Computed values

| Crystal | System | Functional | Remark | Minimum energy thermochemically required for the reaction at 0 K [eV] |
|---|---|---|---|---|
| gas-phase dissociative ionization e⁻ + CH2=CMeCOOMe → CH3OCO + CH3CCH2⁺ + 2 e⁻ | parent molecule: methyl methacrylate | B2GP-PLYP-D3(BJ)//ωB97X-D3(BJ) | this method's mean absolute error is over its lab check's limit | 11.76 |